{"compound": "tetragonal ScSnTe", "space_group": "P4/nmm", "method": "LDA", "remark": "without LO-TO splitting", "highest-frequency Γ mode without LO–TO splitting [1/cm]": 205}
{"compound": "cubic K2YO6I", "space_group": "Fm-3m", "method": "PBEsol", "remark": "without LO-TO splitting", "highest-frequency Γ mode without LO–TO splitting [1/cm]": 778}
{"compound": "rhombohedral ordered Cd0.2Zn0.8Se0.8Te0.2", "space_group": "R3m", "method": "Stillinger-Weber (force field)", "remark": "without LO-TO splitting", "highest-frequency Γ mode without LO–TO splitting [1/cm]": 326}
{"compound": "tetragonal LaIr2In2", "space_group": "I4/mmm", "method": "PBEsol", "remark": "without LO-TO splitting", "highest-frequency Γ mode without LO–TO splitting [1/cm]": 183}
{"compound": "Sc3PtGa2Al3", "space_group": "P-62m", "method": "PBEsol", "remark": "without LO-TO splitting", "highest-frequency Γ mode without LO–TO splitting [1/cm]": 372}
{"compound": "VCo2Si3", "space_group": "R3m", "method": "PET-OMat-S (machine-learned potential)", "remark": "without LO-TO splitting", "highest-frequency Γ mode without LO–TO splitting [1/cm]": 355}
{"compound": "Ti3MoC4", "space_group": "R-3m", "method": "MACE-MPA-0 (machine-learned potential)", "remark": "without LO-TO splitting", "highest-frequency Γ mode without LO–TO splitting [1/cm]": 702}
{"compound": "orthorhombic Rh3Ga", "space_group": "Pmmn", "method": "PET-OMat-S (machine-learned potential)", "remark": "without LO-TO splitting", "highest-frequency Γ mode without LO–TO splitting [1/cm]": 231}